Calculated properties

When Ta2V in I4/mmm, no. 139 is calculated with r2SCAN, the resistivity from phonons at 300 K (in the basal plane) is 23.44 μΩ cm, the resistivity from phonons at 300 K (along c) is 36.43 μΩ cm, the electron-phonon coupling constant λ is 1.214 and the electrons' mean free path at 300 K is 2.029 nm.